First-principles data

[LAK ΔSCF on r2SCAN geometries] InGaZnO4 (amorphous, quench rate = 3 K/ps), O atom (of a hydroxyl; neighbours Zn at 2.00 Å (which has 5 O), Zn at 2.05 Å (4 O), In at 2.21 Å (5 O); H at 1.001 Å; 1.0 Å from the defect) at interstitial H (charge +1; as a hydroxyl; nearest metals Zn at 2.4 Å, Zn at 2.4 Å, In at 2.5 Å, Ga at 2.6 Å and Ga at 2.9 Å) (remark: a learned potential made the glass; includes a lasting rearrangement of the glass; without the cell's charged background, about 0.2 eV higher per unit of positive charge): core-electron binding energy shift ΔCEBE of O 1s from the O mean in the defect-free film = 1.42 eV
[r2SCAN ΔSCF] alpha-quartz silica, V_Si center, charge -4, atom: O with 1 Si at 1.54 Å, 1.7 Å from the defect (remark: such values missed their lab check; an unsure alignment): ΔBE(O 1s) vs. defect-free bulk = -6.75 eV, initial-state contribution to the O 1s core-level shift relative to the perfect crystal = -6.18 eV